Calculated properties

Compound & Space group & Functional & Bulk elastic modulus [GPa] \\
\hline
PdCrSbO6 & P42nm & r2SCAN+U & 223 \\
BiCO3 & R-3m & r2SCAN+rVV10 & 61 \\
Ca2HfO4 & Pbca & r²SCAN & 137 \\
Mg4CuGa & I422 & r²SCAN & 57 \\